First-principles data

crystal & space group & case & method & remark & result \\
\hline
the aqueous oxidation of the Si-Si bond of SiF3-SiH3 (a cluster model of silicon) by H2O2 with NH3 & - & 3 further explicit waters, etchant at 1 mol/L, its parts already together, multistep oxidation & ωB97M-V/SMD//B3LYP-D4 & this method missed its lab check; the change with temperature is unreliable; a deeper minimum may come first, from which it would be higher & Gibbs energy barrier at 80 °C (largest rise from the reactants or any minimum reached first) 43.3 kJ/mol; log10 of the Eyring rate per bond in s⁻¹ (80 °C, 1 mol/L of preassociated etchant) 6.5 \\
amorphous SiO2 with 4.1 OH per nm² & - & Si atom (in F2Si; bonded to 2 F, and to 2 O of the surface) of the adsorbed product of the step O-H* + O-SiF3* → (O)2SiF2* + HF (earlier: SiF4 binds at O-H and loses F as HF), coverage 0.69 per nm² & PBEsol ΔSCF on r2SCAN+rVV10 geometries & not checked against measurements; one small patch, and a learned potential made the glass; the surface is metastable, as it has a lower form; the product may have lower forms & core-level Si 2p3/2 binding-energy shift (relative to Si bonded to 4 F in gaseous SiF4) -1.80 eV \\
surface reaction Si$_{3}$H$_{8}$(ads) → SiH$_{3}$SiH$_{2}$SiH$_{2}$(ads) + H(ads) on Ni/Si-terminated NiSi(111) initially covered with PF$_{3}$ at 2.6 per nm² & - & in-plane cell area 1.16 nm² & rev-vdW-DF2 & this method missed its lab check on clean surfaces' barriers & reverse activation barrier from the separately adsorbed products 1.49 eV; energy of the transition state less that on the clean surface, both relative to the gas 0.37 eV \\
amorphous mixed oxide of indium, gallium and zinc in the atomic proportions 1:4:1 & - & O atom (bonded to 2 Ga and 1 Zn; 3.28 Å from the defect) at an O vacancy (charge +2; the missing O was bonded to 2 Ga and 1 Zn; nearest metals Zn at 2.0 Å, Ga at 2.4 Å, Ga at 3.0 Å, Zn at 3.5 Å and In at 3.6 Å) & LAK on r2SCAN geometries & such values missed their lab check; a learned potential made the glass & quadrupole coupling C_Q of ¹⁷O 5.80 MHz \\
reaction Rh(CH2CHCH2)(CO)2(g) + 17/6 O3(g) → Rh(s) + 3 CO2(g) + 2 CO(g) + 5/2 H2O(g) & - & - & r2SCAN+rVV10//rev-vdW-DF2 & this method missed its lab check, putting depositions too far uphill & electronic reaction energy -21.73 eV; reaction free energy with each gas at 1 bar (200 °C) -23.98 eV; reaction free energy with each gas at 1 bar (300 °C) -24.46 eV; reaction free energy with each gas at 1 bar (400 °C) -24.93 eV \\
hexagonal La$_{2}$O$_{3}$ & P$\bar{3}$m1 & complex of Ge incorporated on the La sublattice and Ge incorporated on the La sublattice, charge -1, spin 1/2, about C1 symmetry, nucleus: Ge with 3 O at 1.93 to 1.97 Å, part of the defect, 4.18 Å from the atom with the most spin & DD-PBE0 on HSE06 geometries & this charge is never the stable one; the isotropic part lacks core polarization & isotropic ⁷³Ge hyperfine coupling a -0.28 MHz; axial ⁷³Ge hyperfine coupling b (A∥ = a + 2b) -0.04 MHz \\
extra Ni atom in organosilicate glass (SiCOH) with CH$_{2}$ as a quarter of its bridges & - & midgap Fermi level & DD-PBE0 on r2SCAN geometries & not checked against measurements; the glass is a bond-switching model & most stable charge state 1 e \\
the reaction SiCl4* → SiCl3* + Cl* on Si-terminated Mo3Si(110) precovered with 7.4 Cl per nm² & - & 1.35 nm² cell & rev-vdW-DF2 & this method missed its lab check on clean surfaces' barriers; the layer rearranges into a higher form than its reference, and a lower one may exist; the clean surface's value is doubtful & energy of the transition state less that on the clean surface, both relative to the gas 1.56 eV \\
4H-SiC(000$\bar{1}$) with one H per top C atom, after an uptake of 1.0 HCl nm⁻² & - & surface area of 0.98 nm² per cell & r2SCAN+rVV10 & a rebuilt layer, which a real surface needn't reach; on the hexagonally stacked one of this polytype's two terraces & mean Bader charge (added Cl bonded to 1 Si) -0.81 e; mean Cl-Si bond length (added Cl bonded to 1 Si) 2.124 Å \\
SiCl$_{2}$ on Ru/Si-terminated CsCl-type RuSi(110) precovered with 14.4 Si atoms per square nanometre & - & in-plane cell area 0.97 nm² & r2SCAN+rVV10//rev-vdW-DF2 & the same calculation in rev-vdW-DF2 missed its lab check on clean surfaces; the surface itself rearranges & adsorption energy (negative if bound) -2.08 eV; change in adsorption energy from the clean surface (positive if weaker) 0.80 eV \\
third transition state in the aqueous cleavage of the Si-N bond of Si(NHSiH3)F2-NHSiH3 (a cluster model of silicon nitride) by two HF & - & 3 further explicit waters, etchant at 1 mol/L, its parts already together, associative path; at this point: H transfer & ωB97M-V/SMD//B3LYP-D4 & - & Si-N Wiberg bond order (bond to the leaving group) 0.57; intrinsic atomic orbital charge on the central Si 1.96 e; intrinsic atomic orbital charge on the leaving N -0.97 e \\
OH adsorbed on Co(0001) precovered with 1 ML H in fcc hollows & - & coverage 1.19 per nm², reacted: OH2 (with H from the surface, unbound) & r2SCAN+rVV10 & not checked against measurements; other products may be lower & reactive adsorption energy from the gas (negative if exothermic) -2.91 eV \\